First-principles data

When Zn4S3Te (space group R3m) (uniaxial strain ε = -3% along [0001]) is calculated with r²SCAN, the softest optical mode frequency at q = 0 (negative if unstable) is 40.58 cm^-1.
We ran r²SCAN on CoRu3Nb2 (space group R-3m) (cell parameters taken from Nb2Fe3Co) and found that its softest optical mode frequency at q = 0 (negative if unstable) is -139.8 cm^-1.